Relaxed structures from a DFT study of Hf(cyclo[CCHCHCHCH])(N(CH3)2)3 adsorbed on Hf/N-terminated HfN(100)

They can include metastable forms and reference structures, such as a clean host or a free molecule. Learned potentials proposed many of the starting structures, and made any amorphous part.

A slab (C11H22Hf61N63), relaxed in rev-vdW-DF2 with the first 60 atoms held:
157
Lattice="13.205 0 0 -6.2141 11.6514 0 0 0 27.5" pbc="T T F"
N 0.01 0 6
Hf 8.166 0.388 6
N 3.117 0.777 6
Hf 11.273 1.165 6
N 6.224 1.554 6
Hf 1.175 1.942 6
N 9.331 2.33 6
Hf 4.282 2.719 6
N -0.767 3.107 6
Hf 7.389 3.495 6
N 2.34 3.884 6
Hf 10.496 4.272 6
N 5.447 4.661 6
Hf 0.398 5.049 6
N 8.554 5.437 6
Hf 3.505 5.826 6
N -1.544 6.214 6
Hf 6.613 6.603 6
N 1.563 6.991 6
Hf -3.485 7.379 6
N 4.671 7.768 6
Hf -0.378 8.156 6
N 7.778 8.544 6
Hf 2.729 8.933 6
N -2.32 9.321 6
Hf 5.836 9.71 6
N 0.787 10.098 6
Hf -4.262 10.486 6
N 3.894 10.875 6
Hf -1.155 11.263 6
Hf 0.01 0 8.265
N 8.166 0.388 8.265
Hf 3.117 0.777 8.265
N 11.273 1.165 8.265
Hf 6.224 1.554 8.265
N 1.175 1.942 8.265
Hf 9.331 2.33 8.265
N 4.282 2.719 8.265
Hf -0.767 3.107 8.265
N 7.389 3.495 8.265
Hf 2.34 3.884 8.265
N 10.496 4.272 8.265
Hf 5.447 4.661 8.265
N 0.398 5.049 8.265
Hf 8.554 5.437 8.265
N 3.505 5.826 8.265
Hf -1.544 6.214 8.265
N 6.613 6.603 8.265
Hf 1.563 6.991 8.265
N -3.485 7.379 8.265
Hf 4.671 7.768 8.265
N -0.378 8.156 8.265
Hf 7.778 8.544 8.265
N 2.729 8.933 8.265
Hf -2.32 9.321 8.265
N 5.836 9.71 8.265
Hf 0.787 10.098 8.265
N -4.262 10.486 8.265
Hf 3.894 10.875 8.265
N -1.155 11.263 8.265
Hf 8.151 0.396 10.537
Hf 11.272 1.161 10.529
Hf 1.189 1.956 10.527
Hf 7.37 3.487 10.53
Hf 10.492 4.277 10.532
N 5.448 4.661 10.538
Hf 0.412 5.039 10.537
Hf 3.507 5.805 10.53
Hf 6.606 6.591 10.488
Hf -3.488 7.375 10.53
Hf -0.382 8.153 10.529
Hf 2.735 8.932 10.532
Hf 5.834 9.706 10.53
Hf -4.258 10.492 10.528
Hf -1.149 11.282 10.527
N 0.015 0.002 10.569
N 3.125 0.789 10.582
N 6.225 1.556 10.581
N 9.326 2.334 10.57
Hf 4.292 2.735 10.618
N -0.766 3.107 10.565
N 2.342 3.886 10.58
N 8.547 5.43 10.594
N -1.541 6.21 10.573
N 1.57 6.988 10.569
N 4.668 7.758 10.594
N 7.776 8.542 10.573
N -2.32 9.326 10.569
N 0.786 10.099 10.565
N 3.889 10.875 10.573
N 6.637 6.643 12.647
Hf 3.104 0.756 12.739
Hf 9.344 2.329 12.71
Hf -0.775 3.102 12.71
Hf -1.55 6.21 12.721
Hf 1.557 7.002 12.71
Hf 7.776 8.541 12.732
Hf -2.322 9.314 12.714
Hf 0.787 10.088 12.71
Hf 3.894 10.867 12.722
Hf -6.21 11.647 12.714
N 1.163 1.937 12.803
N 7.413 3.481 12.782
Hf 5.484 4.72 12.788
Hf 8.535 5.459 12.782
N 3.483 5.841 12.782
N -3.485 7.383 12.848
Hf 4.699 7.761 12.781
N 5.839 9.711 12.848
N -1.154 11.25 12.802
N 8.173 0.381 12.853
N 11.274 1.161 12.861
Hf 6.224 1.55 12.879
N 4.297 2.743 12.935
Hf 2.337 3.883 12.877
N 10.487 4.273 12.871
N 0.389 5.052 12.853
N -0.383 8.155 12.861
N 2.733 8.925 12.871
N -4.26 10.489 12.868
C 5.742 5.15 15.142
N 5.999 1.494 15.191
N 2.389 3.674 15.189
Hf 4.59 3.238 15.33
C 7.184 5.326 15.28
C 5.236 6.511 15.286
H 4.449 0.048 15.424
H 1.799 1.639 15.427
H 7.775 2.643 15.411
H 7.905 4.512 15.381
H 2.603 5.779 15.396
H 4.183 6.777 15.394
H 0.457 2.803 15.506
C 7.502 6.677 15.546
C 6.292 7.413 15.55
H -0.121 11.027 15.508
C 5.472 0.258 15.784
H 7.964 0.91 15.773
C 1.524 2.646 15.784
H 0.973 5.161 15.758
H 8.492 7.063 15.794
H 6.18 8.47 15.799
C 7.28 1.775 15.87
C 2.055 4.947 15.859
H 5.459 0.317 16.887
H 7.134 1.988 16.946
H 1.58 2.666 16.887
H 2.308 4.921 16.936
N 4.625 3.302 17.401
H 3.515 1.491 17.533
H 5.712 5.082 17.729
C 3.981 2.255 18.178
C 5.221 4.281 18.295
H 4.702 1.73 18.841
H 3.183 2.66 18.835
H 5.975 3.813 18.963
H 4.457 4.742 18.958

A slab (C11H22Hf61N63), relaxed in rev-vdW-DF2 with the first 60 atoms held:
157
Lattice="13.205 0 0 -6.2141 11.6514 0 0 0 27.5" pbc="T T F"
N 0.01 0 6
Hf 8.166 0.388 6
N 3.117 0.777 6
Hf 11.273 1.165 6
N 6.224 1.554 6
Hf 1.175 1.942 6
N 9.331 2.33 6
Hf 4.282 2.719 6
N -0.767 3.107 6
Hf 7.389 3.495 6
N 2.34 3.884 6
Hf 10.496 4.272 6
N 5.447 4.661 6
Hf 0.398 5.049 6
N 8.554 5.437 6
Hf 3.505 5.826 6
N -1.544 6.214 6
Hf 6.613 6.603 6
N 1.563 6.991 6
Hf -3.485 7.379 6
N 4.671 7.768 6
Hf -0.378 8.156 6
N 7.778 8.544 6
Hf 2.729 8.933 6
N -2.32 9.321 6
Hf 5.836 9.71 6
N 0.787 10.098 6
Hf -4.262 10.486 6
N 3.894 10.875 6
Hf -1.155 11.263 6
Hf 0.01 0 8.265
N 8.166 0.388 8.265
Hf 3.117 0.777 8.265
N 11.273 1.165 8.265
Hf 6.224 1.554 8.265
N 1.175 1.942 8.265
Hf 9.331 2.33 8.265
N 4.282 2.719 8.265
Hf -0.767 3.107 8.265
N 7.389 3.495 8.265
Hf 2.34 3.884 8.265
N 10.496 4.272 8.265
Hf 5.447 4.661 8.265
N 0.398 5.049 8.265
Hf 8.554 5.437 8.265
N 3.505 5.826 8.265
Hf -1.544 6.214 8.265
N 6.613 6.603 8.265
Hf 1.563 6.991 8.265
N -3.485 7.379 8.265
Hf 4.671 7.768 8.265
N -0.378 8.156 8.265
Hf 7.778 8.544 8.265
N 2.729 8.933 8.265
Hf -2.32 9.321 8.265
N 5.836 9.71 8.265
Hf 0.787 10.098 8.265
N -4.262 10.486 8.265
Hf 3.894 10.875 8.265
N -1.155 11.263 8.265
Hf 8.142 0.381 10.53
Hf 11.271 1.167 10.527
Hf 1.192 1.933 10.531
Hf 4.289 2.688 10.543
Hf 7.38 3.477 10.531
Hf 10.501 4.28 10.526
Hf 0.393 5.059 10.528
Hf 3.503 5.829 10.533
Hf 6.611 6.602 10.523
Hf -3.469 7.39 10.532
Hf -0.38 8.167 10.476
Hf 2.714 8.931 10.534
Hf 5.836 9.705 10.525
Hf -4.238 10.494 10.531
N 3.11 0.778 10.565
N 6.228 1.552 10.565
N 9.326 2.328 10.558
N -0.759 3.11 10.572
N 2.343 3.883 10.572
N 5.442 4.652 10.564
N 8.556 5.438 10.578
N -1.539 6.219 10.587
N 1.56 6.99 10.587
N 4.664 7.77 10.568
N 7.789 8.547 10.572
N -2.313 9.329 10.603
N 0.778 10.099 10.606
N 3.883 10.871 10.574
N -6.198 11.65 10.563
Hf -1.161 11.278 10.654
N -0.371 8.13 12.61
Hf 9.35 2.33 12.703
Hf -0.777 3.106 12.713
Hf 2.338 3.898 12.708
Hf 5.448 4.673 12.705
Hf 8.562 5.439 12.716
Hf 4.67 7.761 12.719
Hf 7.772 8.543 12.711
Hf 3.899 10.876 12.713
Hf 6.982 11.643 12.706
N 8.192 0.379 12.801
N 1.153 1.952 12.823
N 4.275 2.749 12.836
N 7.407 3.514 12.82
N 0.4 5.034 12.826
Hf -1.527 6.235 12.787
Hf 1.543 7.004 12.782
N -3.498 7.37 12.819
N 2.747 8.93 12.819
Hf -2.283 9.286 12.832
Hf 0.77 10.046 12.838
N -4.282 10.464 12.805
Hf 3.08 0.763 12.859
N 11.27 1.162 12.865
Hf 6.259 1.561 12.857
N 10.5 4.281 12.857
N 3.499 5.827 12.869
N 6.615 6.601 12.854
N 5.837 9.704 12.86
N -1.166 11.307 12.917
N 2.926 0.635 15.18
N 6.465 1.528 15.178
C -1.576 8.223 15.225
C 0.644 8.753 15.231
C -0.671 9.349 15.154
C -0.845 7.003 15.337
C 0.542 7.336 15.34
Hf -1.216 11.532 15.282
H 8.013 0.087 15.417
H 3.283 2.723 15.391
H 5.183 3.218 15.379
H 6.93 3.583 15.446
H -2.658 8.289 15.388
H 1.58 9.301 15.39
H -3.999 10.293 15.406
H 8.571 1.777 15.481
H 1.565 2.242 15.462
H -5.269 11.539 15.5
H -1.254 6.034 15.641
H 1.346 6.654 15.638
C 6.154 2.851 15.747
C 7.737 1.093 15.768
C 2.592 1.949 15.758
C -4.211 11.309 15.772
H 7.682 1.083 16.873
H 2.629 1.938 16.862
H 6.127 2.835 16.851
H -4.142 11.315 16.876
N -1.166 11.342 17.366
H -0.68 9.295 17.591
H 4.557 1.738 17.677
C 4.781 0.822 18.241
C -0.886 10.182 18.199
H 3.916 0.627 18.911
H 5.646 1.044 18.902
H -1.742 9.954 18.869
H -0.011 10.365 18.858

A slab (C11H22Hf61N63), relaxed in rev-vdW-DF2 with the first 60 atoms held:
157
Lattice="13.205 0 0 -6.2141 11.6514 0 0 0 27.5" pbc="T T F"
N 0.01 0 6
Hf 8.166 0.388 6
N 3.117 0.777 6
Hf 11.273 1.165 6
N 6.224 1.554 6
Hf 1.175 1.942 6
N 9.331 2.33 6
Hf 4.282 2.719 6
N -0.767 3.107 6
Hf 7.389 3.495 6
N 2.34 3.884 6
Hf 10.496 4.272 6
N 5.447 4.661 6
Hf 0.398 5.049 6
N 8.554 5.437 6
Hf 3.505 5.826 6
N -1.544 6.214 6
Hf 6.613 6.603 6
N 1.563 6.991 6
Hf -3.485 7.379 6
N 4.671 7.768 6
Hf -0.378 8.156 6
N 7.778 8.544 6
Hf 2.729 8.933 6
N -2.32 9.321 6
Hf 5.836 9.71 6
N 0.787 10.098 6
Hf -4.262 10.486 6
N 3.894 10.875 6
Hf -1.155 11.263 6
Hf 0.01 0 8.265
N 8.166 0.388 8.265
Hf 3.117 0.777 8.265
N 11.273 1.165 8.265
Hf 6.224 1.554 8.265
N 1.175 1.942 8.265
Hf 9.331 2.33 8.265
N 4.282 2.719 8.265
Hf -0.767 3.107 8.265
N 7.389 3.495 8.265
Hf 2.34 3.884 8.265
N 10.496 4.272 8.265
Hf 5.447 4.661 8.265
N 0.398 5.049 8.265
Hf 8.554 5.437 8.265
N 3.505 5.826 8.265
Hf -1.544 6.214 8.265
N 6.613 6.603 8.265
Hf 1.563 6.991 8.265
N -3.485 7.379 8.265
Hf 4.671 7.768 8.265
N -0.378 8.156 8.265
Hf 7.778 8.544 8.265
N 2.729 8.933 8.265
Hf -2.32 9.321 8.265
N 5.836 9.71 8.265
Hf 0.787 10.098 8.265
N -4.262 10.486 8.265
Hf 3.894 10.875 8.265
N -1.155 11.263 8.265
Hf 8.171 0.375 10.534
Hf 11.278 1.141 10.529
Hf 1.163 1.925 10.531
Hf 4.283 2.718 10.523
Hf 7.385 3.494 10.525
Hf 10.499 4.271 10.527
Hf 0.403 5.056 10.526
Hf 3.507 5.846 10.532
Hf 6.608 6.628 10.532
Hf -3.502 7.39 10.531
Hf -0.368 8.156 10.528
Hf 2.739 8.936 10.476
Hf -4.292 10.478 10.543
Hf -1.151 11.263 10.533
N 0.007 0.003 10.565
N 3.111 0.768 10.564
N 6.229 1.549 10.568
N 9.333 2.32 10.574
N -0.767 3.102 10.558
N 2.341 3.886 10.578
N 5.444 4.672 10.572
N 8.55 5.442 10.563
N -1.545 6.223 10.572
N 1.566 6.997 10.587
N 4.674 7.778 10.602
N 7.781 8.539 10.565
N -2.322 9.323 10.572
N 0.788 10.094 10.587
N 3.899 10.868 10.607
Hf 5.852 9.712 10.654
N 2.702 8.927 12.609
Hf 3.128 0.783 12.705
Hf 6.218 1.55 12.718
Hf 9.329 2.335 12.713
Hf -0.776 3.125 12.703
Hf 2.338 3.892 12.716
Hf 5.449 4.655 12.711
Hf 8.556 5.418 12.706
Hf -1.54 6.206 12.713
Hf -2.307 9.326 12.708
N 8.155 0.403 12.82
N 11.252 1.184 12.8
N 1.183 1.967 12.82
N 3.503 5.81 12.818
N 6.603 6.574 12.806
Hf 1.574 7.015 12.787
N -3.467 7.364 12.824
Hf 4.622 7.784 12.832
N -0.393 8.15 12.826
Hf 0.808 10.086 12.781
N -4.232 10.495 12.836
Hf 3.855 10.835 12.837
Hf -0.001 0.035 12.857
N 4.279 2.721 12.854
N 7.383 3.494 12.86
N 10.495 4.269 12.865
N 0.404 5.056 12.857
Hf 7.783 8.507 12.859
N 5.879 9.722 12.917
N -1.151 11.258 12.869
N 13.071 0.206 15.18
C 3.36 7.907 15.222
N 7.746 8.317 15.178
C 3.916 9.24 15.153
C 2.764 10.11 15.234
C 1.939 7.965 15.336
C 1.569 9.342 15.342
Hf 6.099 9.786 15.281
H 11.062 0.871 15.415
H 1.444 1.602 15.448
H 6.338 6.737 15.408
H 3.936 6.988 15.384
H -3.798 9.633 15.387
H 2.798 11.194 15.393
H -4.251 11.546 15.382
H -0.929 2.172 15.478
H 8.042 6.222 15.502
H -3.397 7.895 15.461
H 1.286 7.142 15.642
H 0.585 9.721 15.637
C 1.174 0.57 15.749
C 12.077 1.113 15.767
C 7.332 7.039 15.773
C -4.146 8.657 15.755
H 1.172 0.537 16.854
H 12.093 1.062 16.872
H 7.305 7.104 16.877
H -4.172 8.686 16.859
N 5.908 9.736 17.365
H 3.879 9.174 17.588
H -5.267 10.292 17.679
C 4.756 9.419 18.197
C 7.026 10.047 18.241
H 4.969 8.559 18.866
H 7.272 9.197 18.913
H 4.492 10.273 18.858
H 6.803 10.914 18.901

A slab (C11H22Hf61N63), relaxed in rev-vdW-DF2 with the first 60 atoms held:
157
Lattice="13.205 0 0 -6.2141 11.6514 0 0 0 27.5" pbc="T T F"
N 0.01 0 6
Hf 8.166 0.388 6
N 3.117 0.777 6
Hf 11.273 1.165 6
N 6.224 1.554 6
Hf 1.175 1.942 6
N 9.331 2.33 6
Hf 4.282 2.719 6
N -0.767 3.107 6
Hf 7.389 3.495 6
N 2.34 3.884 6
Hf 10.496 4.272 6
N 5.447 4.661 6
Hf 0.398 5.049 6
N 8.554 5.437 6
Hf 3.505 5.826 6
N -1.544 6.214 6
Hf 6.613 6.603 6
N 1.563 6.991 6
Hf -3.485 7.379 6
N 4.671 7.768 6
Hf -0.378 8.156 6
N 7.778 8.544 6
Hf 2.729 8.933 6
N -2.32 9.321 6
Hf 5.836 9.71 6
N 0.787 10.098 6
Hf -4.262 10.486 6
N 3.894 10.875 6
Hf -1.155 11.263 6
Hf 0.01 0 8.265
N 8.166 0.388 8.265
Hf 3.117 0.777 8.265
N 11.273 1.165 8.265
Hf 6.224 1.554 8.265
N 1.175 1.942 8.265
Hf 9.331 2.33 8.265
N 4.282 2.719 8.265
Hf -0.767 3.107 8.265
N 7.389 3.495 8.265
Hf 2.34 3.884 8.265
N 10.496 4.272 8.265
Hf 5.447 4.661 8.265
N 0.398 5.049 8.265
Hf 8.554 5.437 8.265
N 3.505 5.826 8.265
Hf -1.544 6.214 8.265
N 6.613 6.603 8.265
Hf 1.563 6.991 8.265
N -3.485 7.379 8.265
Hf 4.671 7.768 8.265
N -0.378 8.156 8.265
Hf 7.778 8.544 8.265
N 2.729 8.933 8.265
Hf -2.32 9.321 8.265
N 5.836 9.71 8.265
Hf 0.787 10.098 8.265
N -4.262 10.486 8.265
Hf 3.894 10.875 8.265
N -1.155 11.263 8.265
Hf 8.143 0.388 10.528
Hf 11.27 1.164 10.533
Hf 1.191 1.93 10.521
Hf 4.29 2.688 10.547
Hf 7.378 3.476 10.528
Hf 10.495 4.272 10.525
Hf 0.397 5.049 10.531
Hf 3.51 5.822 10.529
Hf 6.61 6.602 10.527
Hf -3.473 7.404 10.531
Hf -0.399 8.18 10.518
Hf 2.721 8.937 10.536
Hf 5.838 9.706 10.529
Hf -4.229 10.487 10.535
N 3.112 0.776 10.573
N 6.223 1.547 10.585
N 9.324 2.327 10.555
N -0.761 3.103 10.563
N 2.346 3.876 10.562
N 5.445 4.649 10.562
N 8.554 5.439 10.57
N -1.543 6.223 10.571
N 1.554 6.996 10.57
N 4.667 7.768 10.562
N 7.785 8.551 10.572
N -2.314 9.33 10.582
N 0.779 10.104 10.578
N 3.885 10.876 10.569
Hf -1.171 11.271 10.603
N -6.194 11.646 10.562
Hf 9.344 2.329 12.706
Hf -0.777 3.11 12.706
Hf 2.334 3.888 12.709
Hf 5.445 4.67 12.707
Hf 8.558 5.438 12.708
Hf -1.543 6.207 12.716
Hf 1.572 6.983 12.709
Hf 4.669 7.764 12.717
Hf 7.764 8.534 12.715
Hf 3.9 10.868 12.711
Hf 6.987 11.65 12.709
N 8.18 0.387 12.791
N 1.152 1.948 12.78
N 4.28 2.738 12.839
N 7.4 3.505 12.811
N -3.492 7.368 12.841
N -0.365 8.133 12.751
Hf 0.775 10.097 12.774
N -4.277 10.47 12.812
Hf 3.106 0.77 12.862
N 11.271 1.162 12.868
Hf 6.241 1.555 12.879
N 10.493 4.276 12.858
N 0.396 5.048 12.862
N 3.504 5.823 12.864
N 6.615 6.599 12.858
N 2.728 8.926 12.858
Hf -2.324 9.308 12.942
N 5.835 9.704 12.863
N -1.152 11.286 12.896
H 0.58 9.206 14.835
H 0.654 0.579 15.068
H 8.603 1.944 15.139
H 1.639 2.672 15.112
C -1.678 9.368 15.144
N 2.766 0.867 15.191
N 6.489 1.598 15.234
H -4.579 10.72 15.232
H 8.119 0.23 15.335
H 3.411 2.894 15.326
H 5.261 3.338 15.382
H 7.019 3.657 15.351
C -0.267 9.604 15.426
C 1.557 0.114 15.549
C 7.861 1.256 15.625
C 2.552 2.27 15.606
Hf 4.835 0.096 15.678
C 6.238 2.971 15.73
C -2.307 9.543 16.426
H 1.336 0.142 16.631
H -3.378 9.463 16.615
H 8.035 1.383 16.709
H 2.403 2.378 16.691
H 6.235 3.023 16.831
C -0.08 9.9 16.819
H 0.868 10.09 17.323
C -1.349 9.839 17.427
N 4.615 1.034 17.567
H 2.531 0.741 17.868
H 6.71 1.153 17.91
C 3.447 0.961 18.424
C 5.759 1.164 18.452
H -1.558 10.035 18.477
H 3.288 1.911 18.978
H 5.715 2.107 19.038
H 3.55 0.167 19.198
H 5.803 0.336 19.196
